formula; system; functional; remark; result
reaction SiH3CH3* → CH3* + SiH3* on Si-terminated tetragonal MoSi2(112) precovered with 3.6 (Cp) per nm²; 1.65 nm² cell; RPBE//rev-vdW-DF2; "the barrier may be too high, as the path starts above the reactants' lowest state; the layer rearranges into a higher form than its reference, and a lower one may exist; the search may have missed a lower arrangement of the layer"; transition-state level on the energy profile, with the gas-phase reactant as zero 3.35 eV
reaction Cu(hfac)(cod)* → Cu(cod)* + hfac* on Al-terminated θ-CuAl2(001) precovered with 1.6 hfac per nm²; 1.83 nm² cell, cod: 1,5-cyclooctadiene, hfac: hexafluoroacetylacetonate; RPBE//rev-vdW-DF2; "the barrier may be far too high, as the path may not begin at the reactant's lowest pose; the surface itself rearranges; the layer rearranges into a higher form than its reference, and a lower one may exist"; transition-state level on the energy profile, with the gas-phase reactant as zero 1.20 eV
reaction Co(tmeda)Cl2* → Co(tmeda)Cl* + Cl* on Co/Si-terminated CoSi(100) precovered with 10.2 H per nm²; 1.56 nm² cell, tmeda: tetramethylethylenediamine; RPBE//rev-vdW-DF2; the top lies below the separated reactants or products; transition-state level on the energy profile, with the gas-phase reactant as zero 0.79 eV
the reaction H2O* → OH* + H* on Ru(10-15) precovered with 1.2 dmbd per nm²; 1.69 nm² cell, dmbd: 2,3-dimethylbutadiene; rev-vdW-DF2; "this method missed its lab check on clean surfaces' barriers; any barrier to entering the layer is left out"; transition-state level on the energy profile, with the gas-phase reactant as zero -0.34 eV
H₂O₂* decomposition to OOH* and H* on the (110) face of molybdenum carrying 2.3 acetylacetonate groups per square nanometer; 1.75 nm² cell, acac: acetylacetonate; optB88-vdW//rev-vdW-DF2; "the same calculation in rev-vdW-DF2 missed its lab check on clean surfaces' barriers; the layer has a lower arrangement that the search missed; only an estimate, as no saddle converged; a reactant or product has no intact minimum"; transition-state level on the energy profile, with the gas-phase reactant as zero -0.33 eV
the reaction Si2H6* → SiH3SiH2* + H* on Si-terminated HfSi(210) (axes b < c < a); -; r2SCAN+rVV10//rev-vdW-DF2; the same calculation in rev-vdW-DF2 missed its lab check; transition-state level on the energy profile, with the gas-phase reactant as zero -1.66 eV
RhCl(CO)₂* → RhCl(CO)* + CO* on NH/Rh(211) (NH precoverage = 7.5 nm⁻²); 1.07 nm² cell; rev-vdW-DF2; "this method missed its lab check on clean surfaces' barriers; the layer rearranges into a higher form than its reference, and a lower one may exist"; "transition-state level on the energy profile, with the gas-phase reactant as zero -2.95 eV; change in apparent activation energy relative to the clean surface, both measured from the gas phase 1.39 eV"
CH₃CH(CH₃)O ligand dissociation Ti(CH₃CH(CH₃)O)4* → Ti(CH₃CH(CH₃)O)3* + CH₃CH(CH₃)O* on the Si-terminated (111) surface of C54 TiSi₂ at an Cl precoverage of 7.7 nm⁻²; 1.82 nm² cell; rev-vdW-DF2; "this method missed its lab check on clean surfaces' barriers; the surface itself rearranges; the layer rearranges into a higher form than its reference, and a lower one may exist; may include a further rebuilding of the surface; any barrier to entering the layer is left out"; transition-state level on the energy profile, with the gas-phase reactant as zero 0.06 eV
the reaction Co(Me-amd)2* → Co(Me-amd)* + Me-amd* on Si-terminated CoSi2(111) precovered with 8.1 H per nm²; 1.49 nm² cell, Me-amd: N,N'-dimethylacetamidinate; optB88-vdW//rev-vdW-DF2; "the same calculation in rev-vdW-DF2 missed its lab check on clean surfaces' barriers; the layer has a lower arrangement that the search missed; the saddle has no imaginary mode on a rigid slab"; transition-state level on the energy profile, with the gas-phase reactant as zero -3.93 eV
reaction SiH₃CH₃* → SiH₂CH₃* + H* on Si-terminated NiSi₂(111) precovered with 5.2 CH₂CHCH₂ per nm²; 1.15 nm² cell; optB88-vdW//rev-vdW-DF2; "the same calculation in rev-vdW-DF2 missed its lab check on clean surfaces' barriers; the layer has a lower arrangement that the search missed; the surface itself rearranges; the search may have missed a lower arrangement of the layer"; "transition-state level on the energy profile, with the gas-phase reactant as zero 1.17 eV; change in apparent activation energy relative to the clean surface, both measured from the gas phase 0.71 eV"
reaction H2* → 2 H* on Si-terminated PtSi(011) (axes b < a < c) precovered with 12.7 Pt per nm²; 1.58 nm² cell; RPBE//rev-vdW-DF2; "the layer has a lower arrangement that the search missed; the surface itself rearranges; counts from the reactant's rearranged layer; the layer is metastable"; transition-state level on the energy profile, with the gas-phase reactant as zero 0.12 eV
splitting of surface-bound MoO₂Cl₂ into adsorbed MoOCl₂ and one oxygen adatom on the silicon-terminated (110) face of Mo₃Si precovered with 17.7 molybdenum atoms per square nanometer; 1.35 nm² cell; optB88-vdW//rev-vdW-DF2; "the same calculation in rev-vdW-DF2 missed its lab check on clean surfaces' barriers; the barrier may be far too high, as the path may not begin at the reactant's lowest pose"; transition-state level on the energy profile, with the gas-phase reactant as zero -6.82 eV
reaction IrCp(CO)2* → IrCp(CO)* + CO* on Ir(211) precovered with 7.7 CO per nm²; 1.82 nm² cell; rev-vdW-DF2; this method missed its lab check on clean surfaces' barriers; "transition-state level on the energy profile, with the gas-phase reactant as zero -2.85 eV; change in apparent activation energy relative to the clean surface, both measured from the gas phase 1.98 eV"
bond scission in adsorbed SiF₃I yielding SiF₂I* + F* on the Ni/Si termination of NiSi(010) (Miller indices for b < a < c); -; RPBE//rev-vdW-DF2; "the path may rise further; only an estimate, as no saddle converged"; transition-state level on the energy profile, with the gas-phase reactant as zero 0.70 eV
SiH₂Cl₂* dissociation into SiH₂Cl* and Cl* on the Si-terminated (112) surface of tetragonal WSi₂ with 12.9 preadsorbed O atoms per nm²; 1.24 nm² cell; rev-vdW-DF2; "this method missed its lab check on clean surfaces' barriers; the barrier may be too high, as the path starts above the reactants' lowest state; the surface itself rearranges; the layer rearranges into a higher form than its reference, and a lower one may exist; may include a further rebuilding of the surface"; transition-state level on the energy profile, with the gas-phase reactant as zero 2.09 eV
splitting of surface-bound Si₃H₈ into adsorbed SiH₃SiH₂SiH₂ and one hydrogen adatom on the silicon-terminated (101̄2) face of TaSi₂ precovered with 9.2 chlorine atoms per square nanometer; 1.53 nm² cell; r2SCAN+rVV10//rev-vdW-DF2; "the same calculation in rev-vdW-DF2 missed its lab check on clean surfaces' barriers; the layer has a lower arrangement that the search missed; the surface itself rearranges; the layer rearranges into a higher form than its reference, and a lower one may exist; may include a further rebuilding of the surface; the layer is metastable; getting through the layer probably has a higher barrier"; transition-state level on the energy profile, with the gas-phase reactant as zero 0.70 eV
reaction ScCp3* → ScCp2* + (Cp)* on Al/Sc-terminated Al3Sc(111) precovered with 6.9 H per nm²; 2.03 nm² cell; optB88-vdW//rev-vdW-DF2; "the same calculation in rev-vdW-DF2 missed its lab check on clean surfaces' barriers; the surface itself rearranges; the search may have missed a lower arrangement of the layer; any barrier to entering the layer is left out; only an estimate, as no saddle converged"; transition-state level on the energy profile, with the gas-phase reactant as zero -0.92 eV
splitting of surface-bound SiCl₄ into adsorbed SiCl₃ and one chlorine adatom on the silicon-terminated (101̄2) face of NbSi₂ precovered with 16.3 fluorine atoms per square nanometer; 1.53 nm² cell; optB88-vdW//rev-vdW-DF2; "the same calculation in rev-vdW-DF2 missed its lab check on clean surfaces' barriers; the layer has a lower arrangement that the search missed; the barrier may be too high, as the path starts above the reactants' lowest state; the surface itself rearranges; counts from the reactant's rearranged layer; the top may be too high, as its layer is in a higher form than the reactant's; may include a further rebuilding of the surface"; "transition-state level on the energy profile, with the gas-phase reactant as zero 2.79 eV; change in apparent activation energy relative to the clean surface, both measured from the gas phase 2.81 eV"
the reaction TiBr4* → TiBr3* + Br* on Al-terminated Al3Ti(110) precovered with 17.1 H per nm²; 1.4 nm² cell; optB88-vdW//rev-vdW-DF2; "the same calculation in rev-vdW-DF2 missed its lab check on clean surfaces' barriers; the layer rearranges into a higher form than its reference, and a lower one may exist; the search may have missed a lower arrangement of the layer; any barrier to entering the layer is left out"; transition-state level on the energy profile, with the gas-phase reactant as zero -0.86 eV
elementary step Si₂Cl₆(ads) → SiCl₂SiCl₃(ads) + Cl(ads) on CO-precovered (3.8 nm⁻²) δ-Ni₂Si(100) with Ni termination, indexed in the b < a < c setting; 1.05 nm² cell; rev-vdW-DF2; "this method missed its lab check on clean surfaces' barriers; the layer rearranges into a higher form than its reference, and a lower one may exist; any barrier to entering the layer is left out; DFT didn't follow the whole path"; transition-state level on the energy profile, with the gas-phase reactant as zero -0.22 eV
Al(CH₃)₃_ad → Al(CH₃)₂_ad + CH₃_ad on I-precovered Al₃Ta(110) (Al-term., 5.7 I_ad/nm²); 1.4 nm² cell; optB88-vdW//rev-vdW-DF2; "the same calculation in rev-vdW-DF2 missed its lab check on clean surfaces' barriers; any barrier to entering the layer is left out; only an estimate, as no saddle converged"; transition-state level on the energy profile, with the gas-phase reactant as zero -0.41 eV
reaction Rh(CH₂CHCH₂)(CO)₂* → Rh(CH₂CHCH)(CO)₂* + H* on Si-terminated MnP-type RhSi(011) (axes b < a < c) precovered with 12.6 Si per nm²; 1.58 nm² cell; rev-vdW-DF2; "this method missed its lab check on clean surfaces' barriers; the surface itself rearranges; the search may have missed a lower arrangement of the layer"; transition-state level on the energy profile, with the gas-phase reactant as zero -0.69 eV